Calculations on the vacancy–yttrium complex (Vac(Al)–Y(Al)) in 2H-AlN (charge -2, spin 1/2, about Cs symmetry, nucleus: N with 4 Al at 1.87 to 2.23 Å, 2.82 Å from the atom with the most spin) with r2SCAN on HSE06 geometries yield a CQ(¹⁴N) of 0.48 MHz and a site spin magnetisation (Voronoi-cell integration) of 0.064 electrons.